Formula, Space group, System, Functional, Remark, Result
GeNb2Te4, C2/m, -, r²SCAN+rVV10, -, ΔH_f -0.37 eV per atom
TaMo2O6, P4_2/mnm, -, HSE06, -, calculated E_g^dir 1.17 eV
EuZnIn12Se7S7, P1, -, HSE06, -, calculated VBM–CBM gap 1.14 eV
MnRuIrSi, F-43m, -, r2SCAN, -, "highest magnetic moment on any atom 3.62 μB; saturation magnetization 0.00 T; modulus of the electron spin polarization P(E_F) 0.00 %; lowest energy among non-FM spin configurations, referenced to FM -5 meV per magnetic atom"
TiTa3Si2, Cmmm, (0 2 1)-oriented surface, r2SCAN, -, work function φ 4.11 eV
CsLi3Pt8Al16, R-3m, -, r2SCAN, -, V/N 17.2 A^3/atom
U3(BO3)2Cl12, R-3, -, r²SCAN+rVV10, -, V/N 26.0 A^3/atom
Pd5Pb, P6/mmm, -, r2SCAN, -, bulk modulus K 134 GPa
CH4S6, R3, P_S, "the study of a defect (r²SCAN+rVV10, against HSE06's band edges)", -, defect formation energy at mid-gap under the most favorable growth conditions 1.45 eV
BaAcSiO3N, Pnma, (0 0 1)-oriented surface, r2SCAN, "on (001), next to Ac, Ba and N", r2SCAN activation energy for H2 dissociation from the gas phase 0.01 eV; r²SCAN transition state energy for dissociative chemisorption of H2 0.01 eV; H2 dissociated-state energy with the fragments next to each other (r2SCAN meta-GGA) -0.43 eV
CsSc3In2Se6, P-1, -, r2SCAN, -, shear modulus 15 GPa; Young's modulus (Y) 38 GPa
LuAsO4, I4_1/a, (0 0 1)-oriented surface, r2SCAN, -, surface energy per unit area 0.93 J/m2
L21 SmAg2In, -, -, r2SCAN, 4f moments left out, magnetic moment per atom 0.00 μ_B/atom
Mg6OsTe35O78, P1, -, r2SCAN, -, density ρ 5.85 g/cm³; atomisation energy per atom 3.92 eV per atom
rutile NbO2, -, (2 1 0)-oriented surface, r2SCAN, -, surface energy per unit area 1.21 J/m2
LuV31C31H, Cm, -, r2SCAN, -, shear modulus 204 GPa; Young's modulus (Y) 498 GPa